Calculated properties

Formula & System & Method & Remark & Result \\
\hline
the aqueous cleavage of the Si-N bond of SiF3-N(SiH3)2 (a cluster model of silicon nitride) by HF & 1 further explicit water, etchant at 1 mol/L, associative path & ωB97M-V/SMD//B3LYP-D4 & this method missed its lab check; the change with temperature is unreliable; ωB97M-V's Si-N barriers are far below those from measured etch rates & Gibbs energy barrier at 80 °C (largest rise from the reactants or any minimum reached first) 69.4 kJ/mol; log10 of the Eyring rate per bond in s⁻¹ (80 °C, 1 mol/L of etchant) 2.6 \\
the aqueous cleavage of the Ga-As bond of Ga(OH)2(H2O)-AsH2 (a cluster model of GaAs) by acetic acid & 3 further explicit waters, etchant at 1 mol/L, a path on which the metal first binds the new group & ωB97M-V/SMD//B3LYP-D4 & this method missed its lab check; the change with temperature is unreliable; the metal has fewer neighbors than in many solids, so may react far more easily than its film; the metal may hold too few waters; ωB97M-V's barriers on metals are below measured ones & Gibbs energy barrier at 80 °C (largest rise from the reactants or any minimum reached first) 78.2 kJ/mol; log10 of the Eyring rate per bond in s⁻¹ (80 °C, 1 mol/L of etchant) 1.3 \\
Si-H bond oxidation by H$_{2}$O$_{2}$ in water (SiGe cluster model SiH(GeH$_{3}$)(OH)-H) & reactants plus 3 explicit H2O, etchant conc. 1 M, multistep oxidative route & ωB97M-V/SMD//B3LYP-D4 & this method missed its lab check; the change with temperature is unreliable & Gibbs energy barrier at 80 °C (largest rise from the reactants or any minimum reached first) 139.0 kJ/mol; log10 of the Eyring rate per bond in s⁻¹ (80 °C, 1 mol/L of etchant) -7.7 \\
hydrolysis of Si(CH$_{2}$CH$_{2}$CF$_{3}$)(CH$_{3}$)$_{2}$-OSiH$_{3}$ at the Si-O bond by H2O in water (cluster model of a silylated oxide or low-k film) & associative pathway in pure water, 3 extra explicit H2O & ωB97M-V/SMD//B3LYP-D4 & this method missed its lab check; the change with temperature is unreliable & Gibbs energy barrier at 80 °C (largest rise from the reactants or any minimum reached first) 156.3 kJ/mol; log10 of the Eyring rate per bond in s⁻¹ (80 °C, in pure water) -10.2; Gibbs energy barrier at 160 °C (largest rise from the reactants or any minimum reached first) 171.1 kJ/mol; log10 of the Eyring rate per bond in s⁻¹ (160 °C, in pure water) -7.7 \\